## hexagonal K6FeS4 (P6_3mc)
r2SCAN+rVV10 results
nearest-neighbour Fe–S distance: 2.40 Å
nearest-neighbour K–S distance: 3.10 Å

## YAsS3 (Ama2)
r2SCAN+rVV10 results
electron density-of-states effective mass: 0.56 m_e
CB effective density of states at 300 K: 1e+19 cm⁻³
splitting between the lowest and second-lowest conduction bands: 0.12 eV
hole mass: 0.62 m_e
mdh*: 0.61 m_e
hole effective density of states (Nv) at 300 K: 1.2e+19 cm⁻³